{"compound": "Mo4Cr3", "space_group": "Cmmm, orthorhombic", "method": "DFT (LDA)", "DOS near E_F (about ±0.4 eV) [states/eV per atom]": 0.995}
{"compound": "Zr3Cu4Ge2", "space_group": "P31m, trigonal", "system": "point defect Li_{Cu} (9-fold site), site fraction 1/12", "method": "DFT (r2SCAN)", "DOS near E_F (about ±0.4 eV) [states/eV per atom]": 0.368}
{"compound": "Nb4W3", "space_group": "R-3m, rhombohedral", "system": "point defect Ta_{Nb} (next to 5 Nb and 3 W), site fraction 1/16", "method": "HSE12s", "DOS near E_F (about ±0.4 eV) [states/eV per atom]": 0.754}
{"compound": "C15 NbCr2", "system": "point defect Hf_{Cr}, doped with 6.25% hafnium", "method": "AM05", "DOS near E_F (about ±0.4 eV) [states/eV per atom]": 1.010}
{"compound": "RbMnP", "space_group": "P4/nmm, tetragonal", "method": "HSEsol", "DOS near E_F (about ±0.4 eV) [states/eV per atom]": 0.429, "spin polarization near the Fermi level [%]": 20.72}
{"compound": "VW5N6", "space_group": "P-6m2", "system": "neutral W vacancy (site 3 of 3), 48-atom cell", "method": "DFT-PBEsol", "DOS near E_F (about ±0.4 eV) [states/eV per atom]": 0.407}
{"compound": "L12 Pt3Sn", "method": "N12", "DOS near E_F (about ±0.4 eV) [states/eV per atom]": 0.344}
{"compound": "Au4Cu2Li3", "space_group": "C2/m, monoclinic", "method": "vdW-DF3-opt1", "DOS near E_F (about ±0.4 eV) [states/eV per atom]": 0.253}
{"compound": "Mg2PtGaO6", "space_group": "R3, rhombohedral", "method": "BLYP", "DOS near E_F (about ±0.4 eV) [states/eV per atom]": 0.449}
{"compound": "TiHf2TaSe8", "space_group": "P2/m", "system": "Nb substituting for Hf (site 1 of 2), 1 in 4", "method": "rVV10", "DOS near E_F (about ±0.4 eV) [states/eV per atom]": 0.458}
{"compound": "CaCu2Sb2O4Se2", "space_group": "I4/mmm, tetragonal", "system": "point defect Cu_{Sb}^×, 44-atom supercell", "method": "rVV10", "remark": "doubtful: it relaxed to a cell whose proportions differ from the given one's by over 8%", "DOS near E_F (about ±0.4 eV) [states/eV per atom]": 0.475}
{"compound": "ScHf5C6", "space_group": "C2/m", "method": "DFT-PBEsol", "DOS near E_F (about ±0.4 eV) [states/eV per atom]": 0.222, "arithmetic mean of the Voigt and Reuss shear moduli [GPa]": 169.7, "Hill-averaged Young's modulus [GPa]": 409.6, "isotropic Poisson ratio (VRH)": 0.207, "aggregate compressional wave velocity V_P [km/s]": 6.337, "polycrystalline transverse sound velocity [km/s]": 3.853}
{"compound": "Sc3Zn2Ga", "space_group": "P-3m1, trigonal", "system": "point defect N_{i}^×, 36-atom supercell", "method": "DFT-PBEsol", "DOS near E_F (about ±0.4 eV) [states/eV per atom]": 0.683}
{"compound": "Ir5In2Sn5", "space_group": "I4mm", "system": "neutral In-on-Ir antisite (9-fold site), 36-atom cell", "method": "hybrid DFT (HSE06)", "DOS near E_F (about ±0.4 eV) [states/eV per atom]": 0.289}
{"compound": "FeNi5Pt8In2", "space_group": "Fmmm", "method": "hybrid DFT (HSE06)", "DOS near E_F (about ±0.4 eV) [states/eV per atom]": 0.309, "spin polarization near the Fermi level [%]": -28.83, "largest on-site spin moment [μ_B]": 3.744}
{"compound": "Sr2Zn4AlGe3", "space_group": "P-4m2, tetragonal", "system": "point defect V_{Zn}^× (site 1 of 3), 30-atom supercell", "method": "BEEF-vdW", "DOS near E_F (about ±0.4 eV) [states/eV per atom]": 0.295}
{"compound": "Pt2S3Se", "space_group": "Pm, monoclinic", "method": "rev-vdW-DF2", "DOS near E_F (about ±0.4 eV) [states/eV per atom]": 0.194}
{"compound": "NbO", "space_group": "Pm-3m", "system": "Gd substituting for Nb, 1 in 12", "method": "TM", "DOS near E_F (about ±0.4 eV) [states/eV per atom]": 0.345, "spin polarization near the Fermi level [%]": -2.25, "total spin moment m_s of the cell [μ_B]": 6.96, "largest on-site spin moment [μ_B]": 6.758}
{"compound": "Fe5Ga3", "space_group": "Cmmm", "system": "neutral H interstitial, 32-atom cell", "method": "DFT (r2SCAN)", "DOS near E_F (about ±0.4 eV) [states/eV per atom]": 0.476, "spin polarization near the Fermi level [%]": -37.02, "total spin moment m_s of the cell [μ_B]": 51.7, "largest on-site spin moment [μ_B]": 2.781}
{"compound": "Ru2Co3Ni", "space_group": "Pm, monoclinic", "system": "point defect V_{Ru}^× (site 2 of 4), 36-atom supercell", "method": "GAM", "DOS near E_F (about ±0.4 eV) [states/eV per atom]": 1.223, "spin polarization near the Fermi level [%]": -33.04, "total spin moment m_s of the cell [μ_B]": 41.14, "largest on-site spin moment [μ_B]": 1.910}
{"compound": "Ta3W4N7", "space_group": "P-6m2, hexagonal", "method": "MS-PBEl", "DOS near E_F (about ±0.4 eV) [states/eV per atom]": 0.404}
{"compound": "dimagnesium silicide (Mg2Si)", "space_group": "Pnma, orthorhombic", "system": "point defect Ca_{Mg} (13-fold site), site fraction 1/32", "method": "DFT (r2SCAN)", "DOS near E_F (about ±0.4 eV) [states/eV per atom]": 0.163}
{"compound": "Sc8SnSb5", "space_group": "I-4, tetragonal", "system": "point defect Pb_{Sb} (site 1 of 2), site fraction 1/10", "method": "HISS", "remark": "doubtful: the cells may differ in a second way, such as a distortion that only some of them made, so their differences needn't come from the stated change", "DOS near E_F (about ±0.4 eV) [states/eV per atom]": 0.723}
{"compound": "Cd3SnS4", "space_group": "P4/mmm, tetragonal", "system": "point defect Se_{S} (next to 5 Cd and 1 Sn), site fraction 1/16", "method": "DFT (LDA)", "DOS near E_F (about ±0.4 eV) [states/eV per atom]": 0.145}